Compound; Space group; Method; Result
C6H5AlO6P2; P21/c; r²SCAN+rVV10 shifted to the HSE06 gap; "index of refraction at 589 nm for light polarized perpendicular to the ab-plane 1.68; n (E ∥ b, λ = 589 nm) 1.75; refractive index for 589 nm light polarised parallel to the a-axis 1.89"
BiHgTeI; P3m1; r²SCAN+rVV10 shifted to the HSE06 gap; "ordinary index n_o at 589 nm (E ⊥ c) 4.14; refractive index at 589 nm for light polarized along c 4.25"
BeN3NpSr; P21/m; r²SCAN shifted to the HSE06 gap; "n(589 nm) at 32° from c 2.26; RI at 589 nm (vibration direction 47° from a) 2.73; n (E ∥ b, λ = 589 nm) 2.85"
MnInO3; P63cm; r²SCAN+U shifted to the HSE06 gap; "ordinary index n_o at 589 nm (E ⊥ c) 2.26; refractive index at 589 nm for light polarized along c 2.31"
Cu2F11Sr; I4/mcm; r²SCAN shifted to the HSE06 gap; "ordinary index n_o at 589 nm (E ⊥ c) 2.45; refractive index at 589 nm for light polarized along c 1.82"
BaNa2O4Pb; I-42m; r²SCAN shifted to the HSE06 gap; "ordinary index n_o at 589 nm (E ⊥ c) 2.01; refractive index at 589 nm for light polarized along c 2.00"
Ag2Br2Cl3Cs3; I4/mmm; r²SCAN+rVV10 shifted to the HSE06 gap; "ordinary index n_o at 589 nm (E ⊥ c) 1.77; refractive index at 589 nm for light polarized along c 1.74"
C11H10N2O2; P21; r²SCAN+rVV10 shifted to the HSE06 gap; "n (E ∥ b, λ = 589 nm) 1.71; n(589 nm) at 24° from c 1.74; RI at 589 nm (vibration direction 34° from a) 2.01"
C20H31N8O11V3Zn2; P1; r²SCAN+rVV10 shifted to the HSE06 gap; "RI at 589 nm (vibration direction 56° from a) 1.75; RI at 589 nm (vibration direction 37° from a) 1.81; n(589 nm) at 24° from c 1.88"
As2BeGeNa2; P3m1; r²SCAN shifted to the HSE06 gap; "ordinary index n_o at 589 nm (E ⊥ c) 4.13; refractive index at 589 nm for light polarized along c 3.32"
CeLi2O4Rb2; C2/m; r²SCAN shifted to the HSE06 gap; "refractive index at 589 nm for light polarized nearly perpendicular to the ab plane 1.79; n (E ∥ b, λ = 589 nm) 1.89; RI at 589 nm (vibration direction 10° from a) 1.90"
Cs2Hg2STe2; C2/m; r²SCAN+rVV10 shifted to the HSE06 gap; "n (E ∥ b, λ = 589 nm) 2.79; index of refraction at 589 nm for light polarized perpendicular to the ab-plane 2.76; refractive index for 589 nm light polarised parallel to the a-axis 3.26"
Ag2GeSe4Sr; I222; r²SCAN+rVV10 shifted to the HSE06 gap; "refractive index for 589 nm light polarised parallel to the a-axis 3.11; n (E ∥ b, λ = 589 nm) 3.11; refractive index at 589 nm for light polarized along c 2.77"
AuScTe2; P-421m; r²SCAN+rVV10 shifted to the HSE06 gap; "ordinary index n_o at 589 nm (E ⊥ c) 5.61; refractive index at 589 nm for light polarized along c 4.50"
Bi2STe2; P21/m; r²SCAN+rVV10 shifted to the HSE06 gap; "refractive index for 589 nm light polarised parallel to the a-axis 3.19; n (E ∥ b, λ = 589 nm) 4.63; index of refraction at 589 nm for light polarized perpendicular to the ab-plane 5.25"
C12H12N2O2S2; P21/c; r²SCAN+rVV10 shifted to the HSE06 gap; "RI at 589 nm (vibration direction 16° from a) 1.75; n (E ∥ b, λ = 589 nm) 2.04; n(589 nm) at 18° from c 2.15"
C7H8Br3N; P21/c; r²SCAN+rVV10 shifted to the HSE06 gap; "RI at 589 nm (vibration direction 29° from a) 1.83; n (E ∥ b, λ = 589 nm) 1.95; n(589 nm) at 38° from c 2.05"
NdO9P3; C2221; r²SCAN shifted to the HSE06 gap; "refractive index for 589 nm light polarised parallel to the a-axis 1.64; n (E ∥ b, λ = 589 nm) 1.63; refractive index at 589 nm for light polarized along c 1.61"
CdNi4O8; R-3m; r²SCAN+U shifted to the HSE06 gap; "ordinary index n_o at 589 nm (E ⊥ c) 3.04; refractive index at 589 nm for light polarized along c 2.52"
Na6OPo2; P-3m1; r²SCAN shifted to the HSE06 gap with spin–orbit coupling; "ordinary index n_o at 589 nm (E ⊥ c) 2.51; refractive index at 589 nm for light polarized along c 2.58"
Pa6CCl15; I4mm; r²SCAN+rVV10 shifted to the HSE06 gap; "ordinary index n_o at 589 nm (E ⊥ c) 2.01; refractive index at 589 nm for light polarized along c 1.80"
Fr3Pu2Cl8; P-1; r²SCAN+rVV10 shifted to the HSE06 gap; "RI at 589 nm (vibration direction 32° from a) 1.69; n(589 nm, E nearly ⊥ ac) 1.83; n(589 nm) at 32° from c 1.88"
AgHfO5P; C2/c; r²SCAN shifted to the HSE06 gap; "refractive index n at 589 nm for polarisation normal to (100) 1.80; n (E ∥ b, λ = 589 nm) 1.85; refractive index at 589 nm for light polarized along c 1.91"
AlFeH6K; P312; r²SCAN shifted to the HSE06 gap; "ordinary index n_o at 589 nm (E ⊥ c) 1.95; refractive index at 589 nm for light polarized along c 1.78"